Crystal & Space group & System & Functional & Remark & Result & lab value \\
\hline
K2NiF4-type Sr$_2$ZrO$_4$ & - & - & GLLB-SC & - & calculated direct band gap 6.291 eV & - \\
GeSe2 & P-3m1 & - & PBE+D3(BJ) & - & calculated density 5.736 g/cm³; nearest-neighbor distance averaged over all atoms 2.574 Å; lattice constant a 3.603 Å; unit cell dimension c 5.938 Å; ⟨d⟩ from the Ge site to its 6 NNs 2.574 Å & GeSe2 (orthorhombic): density 4.345 g/cm³ \\
SnSiO4 & Cmmm & +0.8% biaxial strain in the (100) plane & DFT (PBE) & - & total (electronic + ionic) dielectric constant 15 & - \\
NbWS2Se2 & P3m1 & - & GFN1-xTB (tight binding) & doubtful: it relaxed to a cell whose proportions differ from the given one's by over 8% & DOS near E$_F$ (about ±0.4 eV) 0.614 states/eV per atom & - \\